First-principles data

Compound; System; Functional; Remark; Result
α-cristobalite SiO2(101) with 4.9 OCH3 per nm²; recoil ejection of CH3 from the surface, CH3 recoiling as a unit along the outward normal, bound to the surface by 1 C–O bond, its C initially 1.02 Å below the uppermost atom, 1.63 nm² supercell at 0 K; PBEsol on r2SCAN geometries; not checked against measurements; energy to remove a neutral CH3 fragment to infinity without any relaxation 5.14 eV
a-HfO2 with an OH site density of 6.7 sites/nm²; "reaction O-H* + Hf(NMe2)4 → O-Hf(NMe2)3* + HNMe2 (Hf(NMe2)4 = tetrakis(dimethylamido)hafnium) at a full inhibitor layer of butylamine (bound by BuNH2 + OH* → C4H10N* + H2O; 4.2 per nm²), 1.19 nm² of surface per supercell"; ωB97M-V//r2SCAN+rVV10; "not checked against measurements; a surface atom is drawn up, over an unknown barrier; an unconfirmed saddle; one patch of a glass that a learned potential made"; "ETS relative to the separated reactants 1.56 eV; surface reaction barrier starting from the adsorbed state 2.41 eV; change in transition-state energy due to the inhibitor (inhibited − uninhibited, most favorable site on each) 3.69 eV"
exit-channel complex of the gas-phase WOCl4 + AlH(CH3)2 → WH(O)Cl3 + Al(CH3)2Cl ligand exchange; total electron spin 0; ωB97X-D3(BJ); -; "separation of the aluminum and chlorine atoms between which the reaction forms a bond 2.25 angstrom; aluminum-chlorine bond order from Mayer analysis for the bond that the reaction forms 0.70"
the gas-phase reaction In(NMe2)(OH)2 → In(OH)2 + NMe2; -; ωB97M-V//PBE0-D3(BJ); not checked against measurements; "bond-breaking enthalpy at 298 K 222.8 kJ mol⁻¹; ΔG (298 K, 1 bar) 171 kJ mol⁻¹; ΔG (500 K, 1 bar) 134 kJ mol⁻¹; ΔG (700 K, 1 bar) 98 kJ mol⁻¹"